r2SCAN predicts that the (100) surface of LaRhNiSnSb (P4/nmm) (6.6 Å film) has a work function of 3.93 eV. HSE06 gives the (112̄0) surface of ULa₂O₆ (P3̄m1) (7.8 Å film) a calculated smallest direct gap of 3.245 eV. PBEsol+D3(BJ) predicts that SrLaGe₄ (I4̄m2) (remark: doubtful: it includes the strain energy of another functional's geometry) has an energy of formation of -0.67 eV per atom. r²SCAN+SOC predicts that tin replacing gallium in SrAg₃Ga₂ (P6/mmm) (1 in 12) (remark: doubtful: it includes the strain energy of another functional's geometry) has a substitution energy of 0.23 eV. SCAN+rVV10 gives the (111) surface of L12 CoPt₃ (6.6 Å film) a net moment of 0.78 μB per atom. r²SCAN+D3(BJ) gives a free-standing 2D crystal of Hf₃VS₂Se₆ (Cm) (2 layers) a net moment of 0.09 μB per atom. PBE0 predicts that oxygen replacing fluorine (site 1 of 2) in MgMoF₆ (C2/m) (1 in 24) has a calculated gap between filled and empty levels of 3.091 eV, a net spin moment of the cell of 7 μB and a largest spin moment on one atom of 1.278 μB. PBEsol predicts that the (001) surface of Fe₈Al₂Si (C2/m) (15.8 Å film) has a surface energy of 2.78 J/m². LDA predicts that a free-standing 2D crystal of In₄Se₃S (P2/m) (2 layers) has an ionization potential of 5.92 eV. r2SCAN gives germanium replacing antimony in TiPd₂Sb (P4/mmm) (1 in 8) a lattice constant a of 4.004 Å, a lattice constant c of 4.110 Å, a mean distance from the doped site to its 12 nearest neighbours of 2.801 Å and a change in volume per atom of -1.105 %. r2SCAN gives Ag substituting for Cu (site 2 of 5) in Y2Cu7Al (P-4m2) (1 in 28) a substitution energy of 0.15 eV. r2SCAN predicts that a neutral lanthanum interstitial in CsLa₂CuSe₄ (Cmcm) (32-atom cell) (remark: doubtful: the moment doesn't fit the electron count, so bands are partly filled on this k-mesh) has a net spin moment of the cell of 2.111 μB and a largest spin moment on one atom of 0.466 μB.